First-principles data

compound & space group & case & theory & remark & result \\
\hline
BaRa2Al3Si3H3 & R3 & - & DFT-r2SCAN & - & m_h* (harmonic average over directions) 1.198 m_e; median ħω of optical transitions 3.084 eV; energy of mixing ΔE_mix (reference states: RaAlSiH and BaAlSiH, both in space group P3m1) 2.039 meV/atom \\
Ta2InSe2S2 & Imm2 & (100) surface, 5.1 Å film & DFT-r2SCAN & - & ⟨d_NN⟩ 2.503 angstrom; film thickness t from the outermost nuclear positions 4.144 angstrom; smallest interatomic separation 2.330 angstrom \\
PdNi2S4 & No. 141 & neutral antisite Ni on the Pd sublattice (Ni_Pd), 28 atoms per supercell, pure elements as reference & DFT-HSE06 & doubtful: it includes the strain energy of another functional's geometry & E_f 0.05 eV \\
Ca6Sn2O & P-3m1 & (10-10) surface, 11.9 Å film & DFT-PBEsol & - & E_surf 0.84 J/m2 \\